DD-PBE0 on HSE06 geometries gives the complex formed by Zn on a lattice site and Zn on a lattice site in elemental silicon-I (charge -1, spin 1/2, about C2h symmetry, nucleus: Si with 1 Zn at 2.33 Å and 3 Si at 2.33 to 2.36 Å, 4.02 Å from the atom with the most spin, mean of 2 alike) (remark: probably depends on the cell's size; rough, as it's sensitive to the k-mesh; the isotropic part lacks core polarization) an isotropic ²⁹Si hyperfine coupling a of 6.90 MHz and an axial ²⁹Si hyperfine coupling b (A∥ = a + 2b) of -0.79 MHz.